Simulation summary

Crystal, Space group, Theory, Shear modulus [GPa], Young's modulus [GPa]
monoclinic MgZr2N3, "C2/c, No. 15", DFT-r2SCAN, 161, 389
orthorhombic Cu2Pt4SiB2S10, "Pmna, No. 53", DFT-r2SCAN, 40, 106
cubic LiCu3, "Pm-3m, No. 221", DFT-r2SCAN, 38, 102
cubic SrAlO3, "Pm-3m, No. 221", DFT-r2SCAN, 66, 175
PtAsP, P213, DFT-r2SCAN, 115, 282
rhombohedral PdBe2, "R-3m, No. 166", DFT-r2SCAN, 70, 184
KOF, I4mm, r²SCAN+rVV10, 13, 34
monoclinic PrBiHf2O7, "Cc, No. 9", DFT-r2SCAN, 76, 187
orthorhombic Li2SrSiTe4, "Pnma, No. 62", r²SCAN+rVV10, 9, 23
orthorhombic Ni2GaAs, "Pmmn, No. 59", DFT-PBEsol, 51, 136
Li2BaBiF6, Fm-3m, DFT-r2SCAN, 39, 101
hexagonal Ge2ON2, "P63/m, No. 176", DFT-r2SCAN, 44, 114
LiScBi, F-43m, DFT-r2SCAN, 28, 71
cubic ErMgHg2, "Fm-3m, No. 225", DFT-r2SCAN, 29, 77
orthorhombic HfTi2Nb3, "Cmmm, No. 65", DFT-PBEsol, 38, 105
Ti3O5, Cmcm, r²SCAN+U, 73, 195
cubic Ba2AgP, "Fm-3m, No. 225", r²SCAN+rVV10, 24, 59
TbNi2Al3, P6/mmm, DFT-r2SCAN, 78, 193
AlBAs2, I-42d, DFT-r2SCAN, 72, 174
Nd2Ti2O7, P21, r²SCAN+U, 80, 206
rhombohedral Zn2TeSe, "R3m, No. 160", r²SCAN+rVV10, 27, 70
orthorhombic ScAlSi, "Cmcm, No. 63", DFT-PBEsol, 65, 158
monoclinic AgP3Se6, "C2, No. 5", r²SCAN+rVV10, 12, 30
orthorhombic scandium monoxide, "Pmmn, No. 59", DFT-r2SCAN, 59, 155
Nb3CAs, Cmcm, DFT-PBEsol, 87, 230
rhombohedral molybdenum trifluoride, "R-3c, No. 167", r²SCAN+U, 20, 48
cubic Li2Hf6CON6, "Fm-3m, No. 225", DFT-r2SCAN, 181, 436
orthorhombic NaCa2GdFe4Ti8O24, "Pmm2, No. 25", r²SCAN+U, 101, 257
Ti4O6NF, Cm, r²SCAN+U, 89, 228
monoclinic Ru2GaP, "P21, No. 4", DFT (LDA), 92, 242
orthorhombic Cr3BeSiB4, "Imm2, No. 44", DFT-PBEsol, 198, 477
trigonal TaFeCo4, "P3m1, No. 156", DFT-r2SCAN, 79, 210